Simulation summary

## alpha-Ti2Be17
r²SCAN results
volume: 8.8 A^3/atom

## K5Sr2O2 (space group P4/mmm, no. 123)
r²SCAN results
volume: 50.7 A^3/atom

## D019 Co3Pt (space group P63/mmc)
r²SCAN results
volume: 12.0 A^3/atom

## ZnSi3SbAs (space group P-3m1, no. 164)
r2SCAN+rVV10 results
volume: 23.2 A^3/atom